Calculated properties

[TASK] H atom in an interstitial position near the boundary between monoclinic HfO2(001) and amorphous SiO2, z = 1.5 Å into a-SiO2 (z = 0 at interface 1), nearest bonded atoms 1 O at q = +1 and 1 Si at q = -1 (remark: one site in one model; shallow levels aren't counted): lowest-energy charge state with the Fermi level at the valence-band maximum of monoclinic HfO2 = 1 e, lowest-formation-energy charge state for E_F at the conduction band edge of m-HfO2 = -1 e